Simulation summary

Calculations on MgCdSi2As4 [I-4, #82] with QSGW with the vertex yield a vertex-corrected QSGW band gap of 2.21 eV and a lowest direct QP bandgap (QSGW incl. vertex correction) of 2.23 eV.
With revTPSS, we obtain for SrLaGa4 [P6/mmm, #191] a ΔHf of -0.64 eV/atom.